Compound; Space group; System; Functional; Result
cubic CrRh2S4; Fd-3m; -; r²SCAN; "density 5.188 g/cm³; mean distance to the nearest neighbour 2.364 Å; lattice constant a 9.961 Å; mean distance from the Cr site to its 4 nearest neighbours 2.357 Å"
orthorhombic LiZn2ScO4; Ama2; -; HSE; "density 4.209 g/cm³; mean distance to the nearest neighbour 1.963 Å; lattice constant a 6.532 Å; lattice constant b 6.540 Å; lattice constant c 9.112 Å"
tetragonal Mg5RhZn; P4/mmm; -; r²SCAN; "density 3.523 g/cm³; mean distance to the nearest neighbour 2.756 Å; lattice constant a 4.536 Å; lattice constant c 6.640 Å; mean distance from the Zn site to its 12 nearest neighbours 3.042 Å"
monoclinic Pb2CdS2Se; C2; -; HSE; "density 7.307 g/cm³; mean distance to the nearest neighbour 2.825 Å; lattice constant a 7.236 Å; lattice constant b 12.44 Å; lattice constant c 7.235 Å; β of the conventional cell 110.7 °"
orthorhombic HgGeS; Cmcm; -; GGA-PBEsol; "density 7.075 g/cm³; mean distance to the nearest neighbour 2.632 Å; lattice constant a 3.703 Å; lattice constant b 20.37 Å; lattice constant c 3.801 Å; mean distance from the S site to its 5 nearest neighbours 2.613 Å"
Bi8TeSe3P2; Pm; -; r²SCAN+D3(BJ); "density 8.512 g/cm³; mean distance to the nearest neighbour 2.921 Å; lattice constant a 7.192 Å; lattice constant b 4.204 Å; lattice constant c 13.66 Å; β of the conventional cell 97.70 °"
hexagonal PbZnSSe; P63mc; -; HSE; "density 5.556 g/cm³; mean distance to the nearest neighbour 2.528 Å; lattice constant a 4.088 Å; lattice constant c 15.84 Å; mean distance from the Pb site to its 4 nearest neighbours 2.893 Å"
orthorhombic Cu2CdGeSe2Te2; Fmm2; -; r²SCAN; "density 5.827 g/cm³; mean distance to the nearest neighbour 2.500 Å; lattice constant a 8.449 Å; lattice constant b 8.494 Å; lattice constant c 11.52 Å; mean distance from the Ge site to its 4 nearest neighbours 2.524 Å"
rhombohedral VRe3Te8; R-3m; -; rev-vdW-DF2; "density 9.337 g/cm³; mean distance to the nearest neighbour 2.705 Å; lattice constant a 6.950 Å; lattice constant c 20.80 Å; mean distance from the Re site to its 6 nearest neighbours 2.720 Å"
YPd2Bi; P4/mmm; P4/mmm order with 67% unlike pairs; r²SCAN; "density 10.22 g/cm³; mean distance to the nearest neighbour 3.037 Å"
monoclinic Ba2Ti2SnO8; C2/m; -; HSE; "density 5.247 g/cm³; mean distance to the nearest neighbour 2.048 Å; lattice constant a 12.48 Å; lattice constant b 6.207 Å; lattice constant c 5.378 Å; β of the conventional cell 110.3 °"
rhombohedral Mg4Hg3S6Se; R3m; -; r²SCAN; "density 4.683 g/cm³; mean distance to the nearest neighbour 2.485 Å; lattice constant a 4.118 Å; lattice constant c 70.28 Å; mean distance from the Mg site to its 4 nearest neighbours 2.485 Å"
Ag2CuIn2; C2/m; -; GGA-PBEsol; "density 9.534 g/cm³; mean distance to the nearest neighbour 2.824 Å; lattice constant a 4.262 Å; lattice constant b 4.241 Å; lattice constant c 10.01 Å; β of the conventional cell 101.6 °"
tetragonal Al7AsSb6; I-4m2; -; HSE; "density 4.156 g/cm³; mean distance to the nearest neighbour 2.633 Å; lattice constant a 4.315 Å; lattice constant c 42.68 Å; mean distance from the As site to its 4 nearest neighbours 2.534 Å"
trigonal CsSnBiBr6; P-31c; -; HSE; "density 3.845 g/cm³; mean distance to the nearest neighbour 2.980 Å; lattice constant a 7.626 Å; lattice constant c 16.12 Å"
NbV5C2As2; Amm2; -; r²SCAN; "density 6.966 g/cm³; mean distance to the nearest neighbour 2.135 Å; lattice constant a 7.904 Å; lattice constant b 3.173 Å; lattice constant c 9.914 Å; mean distance from the V site to its 2 nearest neighbours 2.055 Å"